Q: What does PET-OMat-S (machine-learned potential) give for Ba3Zn2Sb4 (C2/m)?
A: The heat of formation is -0.7 eV atom⁻¹.

Task: estimate the rev-vdW-DF2 result for RaIn<sub>2</sub>Br<sub>6</sub> (R3, rhombohedral) (remark: doubtful: it includes the strain energy of another functional's geometry).
Answer: heat of formation -1.4 eV atom⁻¹

Task: estimate the N12 result for Sb<sub>3</sub>Al<sub>2</sub>P<sub>3</sub>As<sub>2</sub> (Imm2, orthorhombic).
Answer: heat of formation 0.1 eV atom⁻¹

Q: What does HSE give for Zr<sub>4</sub>Al (I4/m, tetragonal)?
A: The heat of formation is -0.2 eV atom⁻¹.

Q: What does r²SCAN give for HfS<sub>2</sub> (Fd-3m, cubic)?
A: The heat of formation is -1.8 eV atom⁻¹.

Q: What does DFT-LDA give for Sc2IrCu (Fm-3m)?
A: The heat of formation is -0.7 eV atom⁻¹.

Task: estimate the optB88-vdW result for TaMo<sub>2</sub>N<sub>3</sub> (R32, rhombohedral).
Answer: heat of formation -0.8 eV atom⁻¹

Task: estimate the vdW-DF2 result for OsSi<sub>4</sub>Sb<sub>4</sub> (P1, triclinic).
Answer: heat of formation 0.2 eV atom⁻¹

Task: estimate the TM result for CsLaSTe (R3m).
Answer: heat of formation -1.7 eV atom⁻¹

Q: What does HSE give for NaCuSe (P-6m2)?
A: The heat of formation is -0.8 eV atom⁻¹.

Q: What does r²SCAN give for PbMg<sub>3</sub>Se<sub>2</sub>Te<sub>2</sub> (Amm2, orthorhombic)?
A: The heat of formation is -1.0 eV atom⁻¹.

Q: What does GGA-PBEsol give for ZnPd<sub>2</sub>In (Fm-3m, cubic)?
A: The heat of formation is -0.5 eV atom⁻¹.